r²SCAN+U run on MgMn4O8 in No. 7 finished: bulk modulus B0 = 134 GPa